Computed values

formula & system & theory & remark & E_seg relative to a substitutional site in bulk Mo (negative if bound) [eV] \\
\hline
Sb solute at the Σ5(310)[001] STGB in bcc Mo & Mo substitutional site, 2.1 Å off the boundary plane, 1 solute/0.78 nm² & r²SCAN & this method missed its lab check & -0.38 \\